First-principles data

formula & symmetry & system & functional & remark & result \\
\hline
CoCl2⁺ + Cl + 2e⁻ channel in electron ionization of gaseous CoCl3 & - & - & PBE0-D3(BJ)//ωB97X-D3(BJ) & not checked against measurements & 0 K thermochemical threshold energy 12.33 eV \\
(101) surface of α-cristobalite SiO2 with 4.9 Q³ silanols/nm² & - & band of the bend of OH bonded to Si (mixed with the Si-O stretch of OH bonded to Si; 3 modes per cell) at the reacting site after the step O-H* + HfBr4 → O-HfBr3* + HBr, in-plane cell area of 1.6 nm² & r²SCAN+rVV10 & such values missed their lab check in r2SCAN+rVV10; the product may have lower forms; less sure, as it couples to atoms that were held & lowest harmonic frequency in the band 863 cm^-1; harmonic vibrational frequency of the band's highest mode 896 cm^-1; harmonic IR band position for out-of-plane polarization 887 cm^-1; harmonic vibrational wavenumber for polarisation in the surface plane 873 cm^-1 \\
t-phase ZrO2 (P42/nmc) with 6.25% Sb (cation-site basis) and 1.56% compensating O vacancies (O-site basis) & - & fully relaxed Zr30Sb2O63 supercell, one special quasi-random structure & HSE06 & the same calculation in r2SCAN+rVV10 missed its lab check; the tetragonal cell is distorted, and is tetragonal only on average & average low-frequency dielectric constant at constant strain 36.5; smallest eigenvalue of the static ε_r tensor at zero strain change 23.3; intermediate principal low-frequency dielectric constant at constant strain, ionic plus electronic 39.9; maximum principal value of the clamped static dielectric tensor (constant strain) 46.3 \\
ZnGaInO4 & P2/m, #10 & pair made of O-site N and an O vacancy (N(O)–V(O)), Ga and Zn ordered in rows, charge 0, spin 1/2, on the O site with 2 Ga and 2 Zn at a mean 1.99 Å and the O site with 2 Ga and 2 Zn at a mean 2.03 Å, about C1 symmetry, nucleus: In with 6 O at 2.15 to 2.23 Å, 3.64 Å from the atom with the most spin & PBEsol on HSE06 geometries & this charge is never the stable one & indium-115 quadrupole coupling constant eQV_zz/h 151 MHz; net spin within the atom's Voronoi cell 0.006 electrons \\
dissociation of gaseous Si2HCl5 into SiCl3 and SiHCl2 & - & parent molecule: pentachlorodisilane & B2GP-PLYP-D3(BJ)//ωB97X-D3(BJ) & not checked against measurements & energy required to break the bond at T = 0 K 3.26 eV \\
chlorine at the coincidence-lattice interface of iridium (111) with the titanium-terminated (111) face of TiN & - & one solute per 1.02 nm² of interface, lattice-matched at 16:13 surface cells with a 13.9° twist, mismatch strain of 0.8% and 0.8% taken up by TiN & RPBE & the same calculation in r2SCAN missed its lab check; an idealized interface, with no sites tried inside the TiN; the conductor would break within itself first & Rice-Wang strengthening energy per solute atom (positive = strengthening, negative = embrittling), solute remaining on the TiN surface -6.54 eV \\
wz-AlN:Ca,Si with 8.33% Ca and 8.33% Si as percentages of all cation sites & - & fully relaxed Al40Ca4Si4N48 supercell, one special quasi-random structure & r²SCAN+rVV10 & this method missed its lab check & high-frequency relative permittivity ε_∞ perpendicular to c 4.35; ε_zz^∞ (z ∥ c) 4.52 \\
reaction Ir(cyclo[CH2CHCHCHCHCH])(MeCp)* → Ir(MeCp)* + cyclo[CH2CHCHCHCHCH]* on Ir(211) & - & - & harmonic transition-state theory on r²SCAN+rVV10//rev-vdW-DF2 & the same calculation in rev-vdW-DF2 missed its lab check on barriers; an earlier saddle may be higher & log10 of the site-normalized backward rate constant in s⁻¹ at unit coverages, 300 °C 5.9 \\
gas-phase reaction Ta((CH3)3CN)(N(CH3)2)3 → Ta((CH3)3CN)(N(CH3)2)2 + N(CH3)2 & - & - & optB88-vdW//PBE0-D3(BJ) & not checked against measurements & ΔH_298K of reaction 372.2 kJ/mol \\
CH3CO(a) → CH3C(a) + O(a) on the Mo(111) facet & - & - & RPBE//rev-vdW-DF2 & not checked against measurements & reaction energy with each species adsorbed separately -0.96 eV \\
Ni & Fm-3m & P on Ni's site & PBEsol & - & site-projected magnetic moment at the solute, μ_solute 0.0 μ_B; defect-induced change in total magnetic moment -2.7 μ_B \\
Sr-doped rock-salt MgO (2 Sr replacing Mg in 16 formula units) & - & one quasi-random cell, stress-free, space group Fmmm, pseudocubic axes a ≤ b ≤ c, single domain at 0 K and fixed strain & r²SCAN+rVV10 with PBEsol's Born charges and ε∞ & this method missed its lab check; r2SCAN+rVV10 misses the rise in permittivity seen in real (Be,Mg)O films & average static permittivity ⟨ε_s⟩ 17.4; static dielectric constant ε_0 in the a direction 16.1; static dielectric tensor component ε_bb 16.1; static permittivity parallel to the c axis 19.8 \\
Hf0.5Zr0.5O2, tetragonal, S.G. P42/nmc, 6.25% of cation sites occupied by Ce & - & -2% biaxial strain relative to the polar phase's (001) plane, lowest-energy orientation for this phase, one Hf15Zr15Ce2O64 SQS cell & r²SCAN+rVV10 & this method missed its lab check & energy above the polar Pca2_1 film 33.1 meV per formula unit \\
amorphous In2O3 & - & O atom (bonded to 4 In; 3.06 Å from the defect) (the lower in coupling of 2 such) at an O vacancy holding two H (charge 0; as two H on metals; the missing O was bonded to 4 In; nearest metals In at 2.1 Å, In at 2.4 Å, In at 2.7 Å, In at 2.8 Å and In at 3.5 Å) & HSE06 on r²SCAN geometries & such values missed their lab check; a learned potential made the glass; includes a lasting rearrangement of the glass; the sign means little, as η is near 1 & ¹⁷O QCC (C_Q) 1.53 MHz \\
amorphous In-Ga-Zn-O (In:Ga:Zn = 2:1:2) & - & metal atom (of those within 4 Å) whose 1s level changes most at interstitial H (charge +1) & r2SCAN & such values missed their lab check, which had only other elements; a learned potential made the glass; some sites include a lasting rearrangement of the glass & mean abs(C_Q) of ¹¹⁵In over 6 sites where the atom is In 214 MHz; lowest absolute value of C_Q(¹¹⁵In) across 6 sites occupied by indium 136 MHz; upper end of the range of ¹¹⁵In C_Q magnitudes at 6 indium sites 338 MHz; 1σ variation over 6 In sites in the unsigned ¹¹⁵In NMR quadrupolar coupling C_Q 82 MHz; mean magnitude of the ¹¹⁵In quadrupolar coupling constant C_Q over the 3 sites coordinated by 5 O 264 MHz; mean magnitude of the ¹¹⁵In quadrupolar coupling constant C_Q over the 3 sites coordinated by 6 O 164 MHz \\
acetone adsorbed on Ru(0001), with a quarter layer of O in hcp hollows (2×2) & - & coverage 0.99 per nm², intact & r²SCAN+rVV10 & - & shortest O_ads–Ru_surf bond distance 2.11 Å; largest C-O bond length change upon adsorption 0.023 Å; largest C-C bond length change upon adsorption -0.021 Å \\
CF3CH2OH adsorbed on hydroxylated α-Al2O3(0001), with 15.3 bridging OH per nm² & - & coverage 0.73 per nm², intact & rev-vdW-DF2//r²SCAN+rVV10 & not checked against measurements & adsorption energy E_ads (negative = exothermic) -0.82 eV \\
a-InZnO (In:Zn = 1:1) & - & O atom (neighbours Zn at 2.07 Å (which has 4 O), In at 2.13 Å (5 O), In at 2.14 Å (5 O), In at 2.14 Å (5 O); 2.26 Å from the defect) at an O vacancy (charge +2; the missing O was bonded to 4 In; nearest metals In at 2.3 Å, In at 2.3 Å, In at 2.3 Å, In at 2.5 Å and In at 3.3 Å) & r2SCAN & not checked against measurements; a learned potential made the glass; the structure isn't a minimum in HSE06; includes a lasting rearrangement of the glass; without the cell's charged background, about 0.2 eV higher per unit of positive charge; with the core hole its sign may differ & O 1s XPS binding energy shift (initial-state approximation) referenced to the mean of all O sites in the defect-free film 0.53 eV; defect-induced initial-state shift in the O 1s binding energy of the same atom 1.04 eV \\
ordered Mg0.5Cd0.5Ag & Fm-3m, #225 & - & RPBE + Boltzmann transport & the same calculation in r2SCAN missed its lab check & resistivity due to electron-phonon scattering at 295 K 5.30 μΩ-cm; resistivity due to electron-phonon scattering at 373 K 6.75 μΩ-cm; resistivity due to electron-phonon scattering at 673 K 12.3 μΩ-cm \\
splitting of CC(O)CHC(CF2)O* into co-products CHC(CF2)O* and CCO* on the (111) face of copper & - & - & harmonic transition-state theory on r²SCAN+rVV10//rev-vdW-DF2 & the same calculation in rev-vdW-DF2 missed its lab check on barriers; a lower path, on which other bonds change too, may exist & log10(k_1/s⁻¹), forward step, T = 200 °C 6.1; log10(k_1/s⁻¹), forward step, T = 300 °C 7.4; log10(k_1/s⁻¹), forward step, T = 400 °C 8.3; log10 of the site-normalized backward rate constant in s⁻¹ at unit coverages, 300 °C 3.7 \\
ferroelectric TaLiO3 & - & Ta-site Mg (Mg(Ta)) & HSE06 & the host's gap is unsure & (0/+) charge transition level above the VBM 1.34 eV; (0/+) charge transition level below the CBM 4.15 eV \\
amorphous In-Ga-Zn-O (In:Ga:Zn = 2:3:1) & - & O atom (bonded to 1 In and 2 Ga at 1.83 to 2.24 Å), undefected host, quenched structure no. 2 & LAK on r²SCAN geometries & such values missed their lab check; a learned potential made the glass & ¹⁷O QCC (C_Q) 5.39 MHz \\
the reaction Zn(C2H5)(hfac)* → Zn(hfac)* + C2H5* on Rh(111) & - & hfac: hexafluoroacetylacetonate & harmonic transition-state theory on r²SCAN+rVV10//rev-vdW-DF2 & the same calculation in rev-vdW-DF2 missed its lab check on barriers; the slab's lower magnetic state isn't used & log10(k_1/s⁻¹), forward step, T = 200 °C 11.4; log10(k_1/s⁻¹), forward step, T = 300 °C 11.6; log10(k_1/s⁻¹), forward step, T = 400 °C 11.7; log10 of the site-normalized backward rate constant in s⁻¹ at unit coverages, 300 °C 10.7; log10 of the reaction probability per gas-surface collision at 300 °C 0.0 \\
amorphous In-Ga-Zn-O (In:Ga:Zn = 1:1:4) & - & O atom (bonded to 1 In and 3 Zn; 3.37 Å from the defect) at an O vacancy (charge +2; the missing O was bonded to 1 In and 3 Zn; nearest metals In at 1.6 Å, Zn at 2.5 Å, Zn at 2.5 Å, Zn at 2.7 Å and Ga at 3.0 Å) & r2SCAN & not checked against measurements; a learned potential made the glass; without the cell's charged background, about 0.2 eV higher per unit of positive charge; with the core hole its sign may differ & O 1s XPS binding energy shift (initial-state approximation) referenced to the mean of all O sites in the defect-free film 0.15 eV; defect-induced initial-state shift in the O 1s binding energy of the same atom -0.18 eV \\
H_i in a-Ga2O3 & - & charge +1, hydroxyl O bonded to Ga at 1.89 and 1.92 Å, next O at 2.11 Å from H & r2SCAN & a learned potential made the glass; this method's wavenumbers just missed their lab check & O-H stretching vibration wavenumber without anharmonic correction 3599 cm^-1; d_O-H 0.973 Å; q_Bader(H) 0.61 e \\
WSi2 & I4/mmm & free-standing 1.26 nm diameter [100] nanowire, 30 atoms per repeat, as W10Si20 & RPBE on rescaled r²SCAN geometries & - & Fermi-level DOS per atom 0.516 states/(eV atom) \\
gaseous SiCl & - & name: chlorosilylidyne radical & binary-encounter-Bethe (BEB) theory on Hartree-Fock orbitals with an ωB97M-V threshold & not checked against measurements & total ionization cross section at an incident electron energy of 50 eV 7.13 Å²; total ionization cross section at an incident electron energy of 70 eV 7.08 Å²; total ionization cross section at an incident electron energy of 100 eV 6.52 Å²; total ionization cross section at an incident electron energy of 200 eV 4.78 Å²; total ionization cross section at an incident electron energy of 500 eV 2.64 Å²; total ionization cross section at an incident electron energy of 1000 eV 1.56 Å² \\
4H-SiC & - & Mn on C's site, 4H polytype, quasi-cubic (k) C site, charge +2, 3 unpaired electrons, Mn relaxed off the site, like an interstitial beside a vacancy, no free-carrier scattering, 1e20 defects/cm³ & PBEsol (partly with r²SCAN force constants) + T-matrix and Boltzmann transport & the same calculation in r2SCAN missed its lab check on dopants that give free carriers; the defect's scattering is probably a little low; leaves out scattering by the defect's spin or reorientation; from a small supercell, whose images affect the defect strongly & 300 K lattice thermal conductivity k_⊥c 128 W m⁻¹ K⁻¹; lattice thermal conductivity along the c axis at 300 K 124 W m⁻¹ K⁻¹ \\
unsupported (100) nanosheet comprising 6 cationic layers of orthorhombic Pca21-Hf0.5Zr0.5O2 & - & polar axis c, Hf and Zr in alternate planes, 1×2 cell, bare, doped with 1 Ti for Hf per 51 Å² cell, dopants in the outermost cation layer at the face with the lower vacuum level before doping & PBEsol on r²SCAN+rVV10 geometries & not checked against measurements & dopant formation energy with rutile TiO2 as source and monoclinic HfO2 as sink -0.805 eV per Ti; doping-induced shift in the vacuum-level offset (high-E_vac side minus low-E_vac side, as assigned before doping) -0.76 eV \\
the gas-phase reaction OCHCHCO → CHCHO + CO & - & - & ωB97M-V//PBE0-D3(BJ) & not checked against measurements; a species has a lower, rearranged form & ΔH_298K of reaction 319.8 kJ/mol \\
zinc-blende InP & F-43m & Ag on In's site, charge -2, no free-carrier scattering & r²SCAN + T-matrix and Boltzmann transport & this method missed its lab check on dopants that give free carriers; the defect's scattering is probably a little low; the change in the bonds probably reaches beyond the atoms calculated & n_defect for a 10% reduction in κ_L at 300 K 4.7e+18 per cm³; n_defect for a 50% reduction in κ_L at 300 K 8.5e+19 per cm³ \\
CoSi2 & Fm-3m, #225 & fluorite-type structure, in uniaxial strain normal to (111), lateral lattice held & r2SCAN & - & σ_true (tension, ε = 1.2%) 3.82 GPa; σ_true (tension, ε = 3%) 8.97 GPa; σ_true (tension, ε = 6%) 15.9 GPa; σ_true (tension, ε = 9%) 20.0 GPa; σ_true (tension, ε = 10.5%) 20.6 GPa; σ_true (tension, ε = 11.2%) 20.8 GPa \\